Task: estimate the harmonic transition-state theory on optB88-vdW//rev-vdW-DF2 result for the reaction of surface-bound N2H4 with one fluorine adatom that leaves NH2NH and HF adsorbed on the Mo/N-terminated (001) face of beta-phase Mo2N (remark: the same calculation in rev-vdW-DF2 missed its lab check on barriers; a lower minimum lies just before the saddle).
Answer: log10 of the forward rate constant in s⁻¹ (200 °C, per site at unit coverages) 2.2, log10 of the forward rate constant in s⁻¹ (300 °C, per site at unit coverages) 4.1 and log10 of the forward rate constant in s⁻¹ (400 °C, per site at unit coverages) 5.5

Task: estimate the harmonic transition-state theory on r2SCAN+rVV10//rev-vdW-DF2 result for SiH3SiH2* → SiH3* + SiH2* on Cu(111) (remark: the same calculation in rev-vdW-DF2 missed its lab check on barriers).
Answer: log10 of the forward rate constant in s⁻¹ (200 °C) 11.0, log10 of the forward rate constant in s⁻¹ (300 °C) 11.4, log10 of the forward rate constant in s⁻¹ (400 °C) 11.6 and log10 of the backward rate constant in s⁻¹ (300 °C, per site at unit coverages) 11.0

Q: What does harmonic transition-state theory on rev-vdW-DF2 give for surface decomposition of SiBr2Cl2* to SiBr2Cl* + Cl* on the Si termination of TiSi2(111) in the C54 phase (remark: this method missed its lab check on barriers)?
A: The log10 of the forward rate constant in s⁻¹ (200 °C) is 7.2, the log10 of the forward rate constant in s⁻¹ (300 °C) is 8.1, the log10 of the forward rate constant in s⁻¹ (400 °C) is 8.8, the log10 of the backward rate constant in s⁻¹ (300 °C, per site at unit coverages) is 0.3 and the log10 of the reaction probability per collision from the gas (300 °C) is -5.4.

Task: estimate the harmonic transition-state theory on rev-vdW-DF2 result for the reaction Ir(EtCp)(cod)* + H* → Ir(cod)* + EtCpH* on Ir(111) (EtCpH: 1-ethylcyclopentadiene, cod: 1,5-cyclooctadiene) (remark: this method missed its lab check on barriers; the path may rise further; only an estimate, as no saddle converged).
Answer: log10 of the forward rate constant in s⁻¹ (200 °C, per site at unit coverages) 3.1, log10 of the forward rate constant in s⁻¹ (300 °C, per site at unit coverages) 4.6, log10 of the forward rate constant in s⁻¹ (400 °C, per site at unit coverages) 5.7 and log10 of the backward rate constant in s⁻¹ (300 °C, per site at unit coverages) -15.5

Q: What does harmonic transition-state theory on r2SCAN+rVV10//rev-vdW-DF2 give for the conversion of cyclo[CH(SiI3)CHCHCHCH]* to cyclo[CH(SiI2)CHCHCHCH]* + I* over Si-terminated t-MoSi2(112) (t = tetragonal) (remark: the same calculation in rev-vdW-DF2 missed its lab check on barriers; the barrier may be too low, as DFT didn't follow the whole path)?
A: The log10 of the forward rate constant in s⁻¹ (200 °C) is 6.4, the log10 of the forward rate constant in s⁻¹ (300 °C) is 7.5, the log10 of the forward rate constant in s⁻¹ (400 °C) is 8.3 and the log10 of the reaction probability per collision from the gas (300 °C) is 0.0.

Task: estimate the harmonic transition-state theory on optB88-vdW//rev-vdW-DF2 result for the elementary step SiH2Cl* → SiHCl* + H* on the Si-terminated (210) surface of HfSi (cell with b < c < a) (remark: the same calculation in rev-vdW-DF2 missed its lab check on barriers).
Answer: log10 of the forward rate constant in s⁻¹ (200 °C) 9.6, log10 of the forward rate constant in s⁻¹ (300 °C) 10.2, log10 of the forward rate constant in s⁻¹ (400 °C) 10.7 and log10 of the backward rate constant in s⁻¹ (300 °C, per site at unit coverages) 10.5

Q: What does harmonic transition-state theory on rev-vdW-DF2 give for the reaction SiCl2I2* → SiCl2I* + I* on Si-terminated TaSi2(10-12) (remark: this method missed its lab check on barriers)?
A: The log10 of the forward rate constant in s⁻¹ (200 °C) is 11.3, the log10 of the forward rate constant in s⁻¹ (300 °C) is 11.5, the log10 of the forward rate constant in s⁻¹ (400 °C) is 11.7 and the log10 of the reaction probability per collision from the gas (300 °C) is -0.9.

Task: estimate the harmonic transition-state theory on RPBE//rev-vdW-DF2 result for CH3Cl* → CH3* + Cl* on Mo(321).
Answer: log10 of the forward rate constant in s⁻¹ (200 °C) 10.6, log10 of the forward rate constant in s⁻¹ (300 °C) 11.0, log10 of the forward rate constant in s⁻¹ (400 °C) 11.3, log10 of the backward rate constant in s⁻¹ (300 °C, per site at unit coverages) -13.0 and log10 of the reaction probability per collision from the gas (300 °C) -2.3

Q: What does harmonic transition-state theory on RPBE//rev-vdW-DF2 give for the reaction Ru(chd)(CO)3* + O* → Ru(chd)(CO)2* + CO2* on Ru(0001) (chd: 1,3-cyclohexadiene) (remark: only an estimate, as no saddle converged)?
A: The log10 of the forward rate constant in s⁻¹ (200 °C, per site at unit coverages) is -1.2, the log10 of the forward rate constant in s⁻¹ (300 °C, per site at unit coverages) is 1.6, the log10 of the forward rate constant in s⁻¹ (400 °C, per site at unit coverages) is 3.6 and the log10 of the backward rate constant in s⁻¹ (300 °C, per site at unit coverages) is 7.2.

Task: estimate the harmonic transition-state theory on optB88-vdW//rev-vdW-DF2 result for the ALD surface step NH3* + I* → NH2* + HI* on the Al-terminated γ-TiAl(110) slab (remark: the same calculation in rev-vdW-DF2 missed its lab check on barriers; a lower minimum lies just before the saddle; only an estimate, as no saddle converged).
Answer: log10 of the forward rate constant in s⁻¹ (200 °C, per site at unit coverages) -2.3, log10 of the forward rate constant in s⁻¹ (300 °C, per site at unit coverages) 0.5 and log10 of the forward rate constant in s⁻¹ (400 °C, per site at unit coverages) 2.5

Q: What does harmonic transition-state theory on rev-vdW-DF2 give for the reaction Al(CH3)Br2* → Al(CH3)Br* + Br* on Al-terminated Al3Ti(110) (remark: this method missed its lab check on barriers)?
A: The log10 of the forward rate constant in s⁻¹ (200 °C) is 11.2, the log10 of the forward rate constant in s⁻¹ (300 °C) is 11.4, the log10 of the forward rate constant in s⁻¹ (400 °C) is 11.6, the log10 of the backward rate constant in s⁻¹ (300 °C, per site at unit coverages) is 12.3 and the log10 of the reaction probability per collision from the gas (300 °C) is 0.0.

Task: estimate the harmonic transition-state theory on rev-vdW-DF2 result for the elementary step SiCl3N(CH3)2* → SiCl2N(CH3)2* + Cl* on the Si-terminated (210) surface of TiSi (cell with b < c < a) (remark: this method missed its lab check on barriers).
Answer: log10 of the forward rate constant in s⁻¹ (200 °C) 8.1, log10 of the forward rate constant in s⁻¹ (300 °C) 8.7, log10 of the forward rate constant in s⁻¹ (400 °C) 9.0, log10 of the backward rate constant in s⁻¹ (300 °C, per site at unit coverages) -3.7 and log10 of the reaction probability per collision from the gas (300 °C) -1.5

Q: What does harmonic transition-state theory on optB88-vdW//rev-vdW-DF2 give for SiCl* + H* → HCl* + Si* on Co(0001) (remark: the same calculation in rev-vdW-DF2 missed its lab check on barriers; the path may rise further; only an estimate, as no saddle converged)?
A: The log10 of the forward rate constant in s⁻¹ (200 °C, per site at unit coverages) is -15.1, the log10 of the forward rate constant in s⁻¹ (300 °C, per site at unit coverages) is -9.9, the log10 of the forward rate constant in s⁻¹ (400 °C, per site at unit coverages) is -6.1 and the log10 of the backward rate constant in s⁻¹ (300 °C, per site at unit coverages) is 3.3.

Task: estimate the harmonic transition-state theory on r2SCAN+rVV10//rev-vdW-DF2 result for CH4* → CH3* + H* on Ni/Si-terminated NiSi(111) (remark: the same calculation in rev-vdW-DF2 missed its lab check on barriers).
Answer: log10 of the forward rate constant in s⁻¹ (200 °C) 0.2, log10 of the forward rate constant in s⁻¹ (300 °C) 1.9, log10 of the forward rate constant in s⁻¹ (400 °C) 3.2, log10 of the backward rate constant in s⁻¹ (300 °C, per site at unit coverages) -6.2 and log10 of the reaction probability per collision from the gas (300 °C) -9.3

Q: What does harmonic transition-state theory on r2SCAN+rVV10//rev-vdW-DF2 give for Al(CH3)Cl* → Al(CH3)* + Cl* on Al/Ir-terminated IrAl(110) (remark: the same calculation in rev-vdW-DF2 missed its lab check on barriers)?
A: The log10 of the forward rate constant in s⁻¹ (200 °C) is 11.0, the log10 of the forward rate constant in s⁻¹ (300 °C) is 11.3, the log10 of the forward rate constant in s⁻¹ (400 °C) is 11.5 and the log10 of the backward rate constant in s⁻¹ (300 °C, per site at unit coverages) is 10.8.

Task: estimate the harmonic transition-state theory on RPBE//rev-vdW-DF2 result for the reaction chain-C6* → 2 CCC* on Si-terminated PtSi(011) (axes b < a < c) (chain-C6: a chain of bare carbon atoms).
Answer: log10 of the forward rate constant in s⁻¹ (200 °C) -15.2, log10 of the forward rate constant in s⁻¹ (300 °C) -10.5 and log10 of the forward rate constant in s⁻¹ (400 °C) -7.2

Task: estimate the harmonic transition-state theory on rev-vdW-DF2 result for HCHO_ad → CH2_ad + O_ad on δ-Ni2Si (100) (Ni-terminated, axes b < a < c) (remark: this method missed its lab check on barriers).
Answer: log10 of the forward rate constant in s⁻¹ (200 °C) 6.3, log10 of the forward rate constant in s⁻¹ (300 °C) 7.5, log10 of the forward rate constant in s⁻¹ (400 °C) 8.3, log10 of the backward rate constant in s⁻¹ (300 °C, per site at unit coverages) 2.9 and log10 of the reaction probability per collision from the gas (300 °C) -0.6

Task: estimate the harmonic transition-state theory on rev-vdW-DF2 result for the reaction CCH2CH2CH(O)CHC* + O* → CCHCH2CH(O)CHC* + OH* on W(110) (remark: this method missed its lab check on barriers).
Answer: log10 of the forward rate constant in s⁻¹ (200 °C, per site at unit coverages) -1.4, log10 of the forward rate constant in s⁻¹ (300 °C, per site at unit coverages) 1.1, log10 of the forward rate constant in s⁻¹ (400 °C, per site at unit coverages) 2.9 and log10 of the backward rate constant in s⁻¹ (300 °C, per site at unit coverages) 9.7

Task: estimate the harmonic transition-state theory on rev-vdW-DF2 result for the CH3CH + O → CH2CH + OH reaction with all species adsorbed on Ni(111) (remark: this method missed its lab check on barriers).
Answer: log10 of the forward rate constant in s⁻¹ (200 °C, per site at unit coverages) 1.1, log10 of the forward rate constant in s⁻¹ (300 °C, per site at unit coverages) 3.1, log10 of the forward rate constant in s⁻¹ (400 °C, per site at unit coverages) 4.6 and log10 of the backward rate constant in s⁻¹ (300 °C, per site at unit coverages) 4.6

Q: What does harmonic transition-state theory on optB88-vdW//rev-vdW-DF2 give for the reaction Al(CH3CH(CH2)CH3)* → Al* + CH3CH(CH2)CH3* on Al-terminated θ-CuAl2(001) (remark: the same calculation in rev-vdW-DF2 missed its lab check on barriers; the saddle has no imaginary mode on a rigid slab)?
A: The log10 of the forward rate constant in s⁻¹ (200 °C) is 8.5, the log10 of the forward rate constant in s⁻¹ (300 °C) is 9.1, the log10 of the forward rate constant in s⁻¹ (400 °C) is 9.6 and the log10 of the backward rate constant in s⁻¹ (300 °C, per site at unit coverages) is 7.3.

Q: What does harmonic transition-state theory on rev-vdW-DF2 give for the reaction Co(tmeda)Cl* + Al(CH3)3Cl* → Co(tmeda)(CH3)Cl* + Al(CH3)2Cl* on Al/Co-terminated CoAl(110) (tmeda: tetramethylethylenediamine) (remark: this method missed its lab check on barriers; a lower minimum lies just before the saddle; only an estimate, as no saddle converged)?
A: The log10 of the forward rate constant in s⁻¹ (200 °C, per site at unit coverages) is 4.9, the log10 of the forward rate constant in s⁻¹ (300 °C, per site at unit coverages) is 5.9 and the log10 of the forward rate constant in s⁻¹ (400 °C, per site at unit coverages) is 6.6.

Task: estimate the harmonic transition-state theory on RPBE//rev-vdW-DF2 result for the reaction dmbd* → CH3C(CH2)C(CH2)CH2* + H* on Ru/Si-terminated CsCl-type RuSi(110) (dmbd: 2,3-dimethylbutadiene).
Answer: log10 of the forward rate constant in s⁻¹ (200 °C) 5.1, log10 of the forward rate constant in s⁻¹ (300 °C) 6.5, log10 of the forward rate constant in s⁻¹ (400 °C) 7.5, log10 of the backward rate constant in s⁻¹ (300 °C, per site at unit coverages) 11.9 and log10 of the reaction probability per collision from the gas (300 °C) -13.7

Task: estimate the harmonic transition-state theory on RPBE//rev-vdW-DF2 result for the elementary step CCCC_ad → 2 C2_ad on Al-terminated RuAl(100).
Answer: log10 of the forward rate constant in s⁻¹ (200 °C) 5.3, log10 of the forward rate constant in s⁻¹ (300 °C) 6.7, log10 of the forward rate constant in s⁻¹ (400 °C) 7.6 and log10 of the backward rate constant in s⁻¹ (300 °C, per site at unit coverages) 6.8

Task: estimate the harmonic transition-state theory on rev-vdW-DF2 result for the elementary step CH2CC* → CHCC* + H* on the Si-terminated (011) surface of IrSi (axes b < a < c) (remark: this method missed its lab check on barriers).
Answer: log10 of the forward rate constant in s⁻¹ (200 °C) 1.5, log10 of the forward rate constant in s⁻¹ (300 °C) 3.5, log10 of the forward rate constant in s⁻¹ (400 °C) 5.0 and log10 of the backward rate constant in s⁻¹ (300 °C, per site at unit coverages) 6.3